First-principles data

Within r²SCAN, thulium vanadate (TmVO4) in I4_1/a is found to have an elastic constant (C16) of 30.8 GPa.

NbBiCa2O6 in Cmc2_1 was studied in r²SCAN shifted to the HSE06 gap with spin–orbit coupling, where its refractive index at 589 nm (along a) equals 2.06, its refractive index at 589 nm (along b) equals 2.00 and its refractive index at 589 nm (along c) equals 2.12.

Pr2GeBr2 in P-3m1 was studied in r²SCAN+rVV10 shifted to the HSE06 gap (remark: 4f levels left out), where its theoretical onset above band gap equals 0.28 eV, its onset of direct absorption at 10 per μm equals 0.79 eV, its direct absorption at 589 nm equals 32 per μm and its efficiency of an ideal solar cell 0.5 μm thick by direct absorption equals 10.0 %.

NaC2N3 in P2_1/c was studied in r²SCAN with spin–orbit coupling, where its valence spin splitting equals 0.00 meV, its valence spin splitting coefficient α equals 0.00 eV Å, its conduction spin splitting equals 0.00 meV and its conduction spin splitting coefficient α equals 0.00 eV Å.